Computed values

In experiments on BiAlO3 (R3c), the static permittivity is 94.2 (rhombohedral, ceramic, 298 K).
Task: estimate the r2SCAN0 result for rhombohedral BiAlO3 (R3c).
Answer: static relative permittivity 37